{"formula": "BCl3 adsorption on fluorinated rutile-phase SnO2(110) (4.7 F_t and 4.7 F_br per nm²)", "case": "molecularly adsorbed at 0.78 per nm²", "xc": "r2SCAN+rVV10", "remark": "at best metastable, as a reacted form is lower in r2SCAN+rVV10", "adsorbate net charge from Bader analysis [e]": 0.04, "adsorbate-induced shift of the vacuum level [eV]": -0.11}
{"formula": "O vacancy with added N near the amorphous SiO2/amorphous InGaZnO4 interface", "case": "d_int = 1.2 Å (in a-InGaZnO4, from interface #2)", "xc": "hybrid DFT (HSE06)", "remark": "one site in one model; not checked against measurements", "nitrogen binding energy (positive when bound, relative to the free atom) for a charge-conserving reaction at q = 0 [eV]": 3.66, "energy required to remove the N atom to a free atom, with the Fermi level at the CBM of amorphous InGaZnO4 [eV]": 4.98}
{"formula": "gas-phase dissociative electron attachment e⁻ + ZnEt(NHMe) → Zn(NHMe)⁻ + C2H5", "xc": "B2GP-PLYP-D3(BJ)//ωB97X-D3(BJ)", "remark": "not checked against measurements", "E_th (thermochemical, 0 K) [eV]": 1.71}
{"formula": "reaction TaCp(CO)4* + H* → Ta(CO)4* + CpH* on Si-terminated TaSi2(10-12)", "xc": "harmonic transition-state theory on optB88-vdW//rev-vdW-DF2", "remark": "the same calculation in rev-vdW-DF2 missed its lab check on barriers; the surface itself rearranges; a lower path, on which other bonds change too, may exist; DFT didn't follow the whole path", "log10 of the forward rate coefficient in s⁻¹ per surface site at 200 °C, for unit coverages of the reactants": -3.1, "log10 of the forward rate coefficient in s⁻¹ per surface site at 300 °C, for unit coverages of the reactants": -0.2, "log10 of the forward rate coefficient in s⁻¹ per surface site at 400 °C, for unit coverages of the reactants": 1.8, "log10 of the reverse rate coefficient in s⁻¹ per surface site at 300 °C, for unit coverages of the reacting species": -5.0}
{"formula": "elementary step N2H4* → NH2NH* + H* on Ru(0001) precovered with 1.9 cyclopentadienyl groups per nm²", "case": "in-plane cell area 1.59 nm²", "xc": "rev-vdW-DF2", "remark": "this method missed its lab check on clean surfaces' barriers; the clean surface's cell may differ in width", "coverage-induced shift of the transition-state energy from its clean-surface value, both relative to the gas phase [eV]": 0.41}
{"formula": "3C-silicon carbide", "sg": "F-43m", "case": "Pt interstitial, ground-state configuration along the migration path", "xc": "DFT (PBEsol)", "remark": "not checked against measurements", "Ω_rel at q = 0 [Å3]": 20.8}
{"formula": "wurtzite beryllium oxide", "case": "O vacancy, charge -2, atom: O with 3 Be at 1.54 to 1.60 Å, 2.9 Å from the defect", "xc": "r2SCAN ΔSCF", "remark": "such values missed their lab check", "O 1s core-level shift relative to the perfect crystal [eV]": -2.75, "O 1s initial-state CLS vs. defect-free bulk [eV]": -2.45, "final-state contribution to the O 1s core-level shift relative to the perfect crystal [eV]": -0.30}
{"formula": "gas-phase electron-impact dissociative ionization SeHI + e⁻ → I⁺ + SeH + 2e⁻", "xc": "CCSD(T)//ωB97X-D3(BJ)", "remark": "not checked against measurements", "E_th (thermochemical, 0 K) [eV]": 11.91}
{"formula": "unsupported 8-cation-layer (011) slab cleaved from ferroelectric o-Hf0.5Zr0.5O2 (Pca21)", "case": "polar axis ∥ c, alternating Hf/Zr planes, 1 × (O → 2 F) per face per 37 Å², +/− faces from as-cut P", "xc": "r2SCAN+rVV10", "remark": "not checked against measurements; the film left that phase as it relaxed, and what it became depends on the search; rough, as the bare film leaves this phase", "ΔE per O → 2 F exchange vs. the bare slab (HF in, H2O out, negative if favorable) [eV]": -2.324}
{"formula": "diamond cubic Si", "sg": "Fd-3m", "case": "In on Si's site next to a vacancy of Si, net spin 1 μB at charge 0 and 2 μB at charge -1", "xc": "hybrid DFT (HSE06)", "remark": "it has rearranged away from the named sites; the spin is unsure; such values missed their lab check", "spectral width of the emission at T = 0 K (e⁻ capture, initial q = 0) [eV]": 0.07, "emission FWHM at 0 K for hole capture in charge state -1 [eV]": 0.06}
{"formula": "gas-phase reaction SiH(NMe2)3 + H2O → SiH(NMe2)2(OH) + HNMe2", "xc": "PBE0-D3(BJ)", "absolute value of the TS imaginary frequency [1/cm]": 930, "TS O-H bond distance (cleaving bond) [Å]": 1.180, "TS Si-N bond distance (cleaving bond) [Å]": 1.875, "N-H distance of the forming bond at the TS [Å]": 1.295, "Si-O distance of the forming bond at the TS [Å]": 2.129}
{"formula": "titanium", "sg": "P6_3/mmc", "case": "vacancy-assisted Co migration, substitutional on the Ti site, paired with V_Ti", "xc": "PBEsol on r2SCAN geometries", "remark": "not checked against measurements; a lower path may be missing", "migration energy in the (001) plane [eV]": 0.79, "upper bound on the 3D migration barrier [eV]": 0.80, "highest transition-state energy among the impurity hops, referenced to the ground-state impurity–vacancy complex [eV]": 0.79}
{"formula": "aqueous Ge(OH)3-Cl + OH⁻ reaction (Ge-Cl bond broken)", "case": "3 additional explicit water molecules, 1 M etchant, associative mechanism", "xc": "ωB97M-V/SMD//B3LYP-D4", "remark": "this method missed its lab check", "ΔE_elec of the product complex vs. separated reactants [kJ/mol]": -156.4}
{"formula": "amorphous ternary oxide containing indium and gallium in a mole ratio of 1 to 2", "case": "Ga atom (neighbours O at 1.84, 1.93, 1.93 and 1.95 Å; nearest metal Ga at 3.03 Å; 1.9 Å from the defect) at an O vacancy (charge +1; the missing O was bonded to 1 In and 2 Ga; nearest metals In at 1.9 Å, Ga at 1.9 Å, Ga at 2.3 Å, Ga at 3.1 Å and Ga at 3.7 Å)", "xc": "DFT (r2SCAN)", "remark": "a learned potential made the glass; this form is never the stable one in HSE06", "s contribution to the local spin moment in the PAW sphere [electrons]": 0.045, "p-orbital spin population in the atom's PAW sphere [electrons]": 0.048, "l = 2 spin population in the atom's PAW augmentation sphere [electrons]": 0.011}
{"formula": "a-In–Ga–Zn–O with cation ratio In:Ga:Zn = 5:1:6", "case": "O atom (neighbours In at 2.15 Å (which has 6 O), In at 2.17 Å (5 O), In at 2.22 Å (6 O), Zn at 2.34 Å (5 O)), quenched sample no. 1, free of defects, convolved with a 1 eV broadening function, energies calibrated on the observed peak of ZnO", "xc": "r2SCAN with half a core hole", "remark": "such values missed their lab check; a learned potential made the glass", "oxygen K-edge XAS onset (0.25 Mb cross-section threshold) [eV]": 530.89, "O K-edge absorption centroid position in the 528–548 eV window [eV]": 538.06, "E_peak (O K-edge XAS, peak 1 of 3) [eV]": 533.0, "energy of the 2nd of 3 peaks in the O K-edge XANES [eV]": 537.2, "position of the 3rd of 3 oxygen K-edge X-ray absorption peaks [eV]": 538.7}
{"formula": "SiO2(101) (α-cristobalite) with a surface hydroxyl density of 4.9 nm⁻² in the form of single silanols", "case": "etch step (*NH)(*O)2SiF + HF(g) → (*O)2SiF2···*NH2 (HF adding across the Si-N back bond; NH in place of one of the site's O neighbours), surface area of 1.63 nm² per cell", "xc": "ωB97M-V//r2SCAN+rVV10", "remark": "r2SCAN+rVV10 missed its lab check on barriers", "E(TS) − E(adsorbed state) [eV]": 1.10, "transition-state energy vs. reactants at infinite separation [eV]": 0.68, "reverse barrier [eV]": 1.11}
{"formula": "gaseous P(iPr)Cl2", "case": "name: dichloro(isopropyl)phosphine", "xc": "ωB97X-D3(BJ)", "ZPE [eV]": 2.688}
{"formula": "single Hf atom on freestanding 1T-PtSe2 monolayer with one Se vacancy in the top Se layer", "case": "at the energy maximum along the penetration reaction coordinate", "xc": "r2SCAN+rVV10", "sheet distortion energy (E_dist) [eV]": 1.64}
{"formula": "reaction Ti(CH2)* → Ti* + CH2* on Si-terminated TiSi(210) (axes b < c < a)", "xc": "r2SCAN+rVV10//rev-vdW-DF2", "remark": "the same calculation in rev-vdW-DF2 missed its lab check", "activation energy (E_a) relative to the adsorbed reactant state [eV]": 0.51}
{"formula": "amorphous HfO2 with 6.7×10¹⁴ F atoms/cm²", "case": "reaction Hf* + F* + CH3OH(g) → Hf(OCH3)* + HF(g) at a top Hf atom (originally bonded to 5 F and 1 O), surface area of 1.19 nm² per cell", "xc": "HSE06-D3(BJ)//r2SCAN+rVV10", "remark": "not checked against measurements; one patch of a glass that a learned potential made; the surface is metastable, as it has a lower form", "reaction energy ΔE for taking up the ligand [eV]": -0.03}
{"formula": "monoclinic P21/c HfO2 with 6.25% cation-site Sc doping and 1.56% of O sites vacant for charge compensation", "case": "epitaxially strained to the (001) plane of the polar phase at -1% biaxial strain, in its own lowest-energy orientation, single Hf30Sc2O63 SQS", "xc": "r2SCAN+rVV10", "remark": "not checked against measurements", "mean static dielectric constant at fixed strain": 16.6, "ε_⊥ at constant strain (long axis ∥ film normal, twofold axis in the film plane)": 14.5, "mean optical dielectric constant": 4.57, "smallest principal component of the clamped static dielectric tensor": 14.1, "intermediate principal static κ at fixed strain": 17.6, "largest principal static dielectric constant at fixed strain": 18.2}
{"formula": "NH2NH(ad) → NHNH(ad) + H(ad) on β-Mo2N(001) (Mo/N-terminated)", "xc": "harmonic transition-state theory on optB88-vdW//rev-vdW-DF2", "remark": "the same calculation in rev-vdW-DF2 missed its lab check on barriers", "log10 of the forward rate constant in s⁻¹ at 200 °C": 6.2, "log10 of the forward rate constant in s⁻¹ at 300 °C": 7.4, "log10 of the forward rate constant in s⁻¹ at 400 °C": 8.2, "log10 of the reverse rate coefficient in s⁻¹ per surface site at 300 °C, for unit coverages of the reacting species": -0.3}
{"formula": "β-Si3N4 (0001) facet functionalized with NH2 at 6.0/nm² and NH at 6.0/nm²", "case": "surface N atom (bonded to 2 Si, and to Al of the adsorbate; 1.5 Å below the adsorbate-free surface's top heavy atom) beside the adsorbed product of the step N-AlMeCl* + NH3 → N-AlCl(NH2)* + CH4 (earlier: AlMe2Cl monomer binds at N-H and loses Me as CH4), adsorbate coverage of 0.67 per nm²", "xc": "r2SCAN+rVV10", "remark": "the product may have lower forms", "d(N–Si) [Å]": 1.70, "N–Al bond length to the adsorbate [Å]": 1.86}
{"formula": "an isolated pair of neutral Ne and K atoms", "case": "lowest electronic state found, head-on collision, by centre-of-mass energy", "xc": "scalar-relativistic MP2", "remark": "not checked against measurements", "turning-point distance for a collision energy of 1 eV [Å]": 2.034, "turning-point distance for a collision energy of 3 eV [Å]": 1.759, "turning-point distance for a collision energy of 10 eV [Å]": 1.457, "turning-point distance for a collision energy of 30 eV [Å]": 1.154, "turning-point distance for a collision energy of 100 eV [Å]": 0.813, "turning-point distance for a collision energy of 300 eV [Å]": 0.593}
{"formula": "dissociation of adsorbed PF3 into PF2* and F* on Al-terminated RuAl(100)", "xc": "rev-vdW-DF2", "remark": "this method missed its lab check; the saddle has no imaginary mode on a rigid slab", "apparent activation energy relative to the gas-phase reactant [eV]": -1.80}
{"formula": "a-In–Ga–Zn–O with cation ratio In:Ga:Zn = 5:1:3", "case": "H atom (neighbours Ga at 1.68 Å (which has 3 O), In at 2.13 Å (5 O); nearest O at 2.74 and 2.75 Å) at an O vacancy holding one H (charge 0; as H on metal; the missing O was bonded to 2 In, 1 Ga and 1 Zn; nearest metals Ga at 2.0 Å, In at 2.1 Å, In at 2.2 Å, Zn at 2.4 Å and In at 3.4 Å)", "xc": "DFT (r2SCAN)", "remark": "not checked against measurements; a learned potential made the glass; this form is never the stable one in HSE06", "¹H isotropic hyperfine coupling constant [MHz]": 86.3, "¹H hyperfine coupling tensor principal component (smallest in magnitude) [MHz]": 80.6, "principal ¹H hyperfine coupling constant of intermediate magnitude [MHz]": 82.7, "principal hyperfine parameter A_ii of ¹H (largest in magnitude) [MHz]": 95.6}
{"formula": "Hf3Cu4Si2 (hafnium copper silicide)", "sg": "P-62m", "case": "crystal structure from r2SCAN", "xc": "LAK", "Fermi velocity averaged over the Fermi surface [×10⁵ m/s]": 3.60}
{"formula": "the reaction CHOH* → COH* + H* on Al-terminated Al3Ta(110)", "xc": "optB88-vdW//rev-vdW-DF2", "remark": "not checked against measurements", "reaction energy at infinite separation of the adsorbed species [eV]": 0.68}
{"formula": "interstitial O in amorphous In-Ga-O with an In/Ga atomic ratio of 3/1", "case": "peroxide configuration when the defect charge is 0, one O coordinated to In at 2.23 and 2.24 Å, the other to In at 2.07 and 2.17 Å, Fermi energy at the conduction band edge, relative to ½O2", "xc": "DFT (r2SCAN)", "remark": "a learned potential made the glass; not checked against measurements, and a related check on crystals missed; a single hole may be bound too weakly; one site in one model", "formation energy of the defect in the -1 charge state [eV]": 0.63}
{"formula": "single germanium atom on the (110) face of molybdenum", "xc": "DFT (PBEsol)", "remark": "the same calculation in r2SCAN+rVV10 missed its lab check on barriers", "adatom migration barrier for hopping in the most favorable direction [eV]": 0.624}
{"formula": "intermediate of the gas-phase ligand exchange Ru(dmpd)2 + AlH3 → RuH(dmpd) + AlH2(dmpd)", "case": "singlet, with both the old and the new bonds; dmpd: 2,4-dimethylpentadienyl", "xc": "PBE0-D3(BJ)//ωB97X-D3(BJ)", "remark": "not checked against measurements", "H − H(separated reactants) at 298 K [kJ/mol]": -105.1}
{"formula": "gaseous CH3N(CH3)CH2CHCH2", "xc": "PBE0-D3(BJ)", "shortest C-H bond length [Å]": 1.080, "longest carbon-hydrogen bond length [Å]": 1.11, "nearest-neighbour C–C distance [Å]": 1.320, "max. C-C bond length [Å]": 1.49, "shortest C-N bond length [Å]": 1.440, "longest carbon-nitrogen bond length [Å]": 1.45}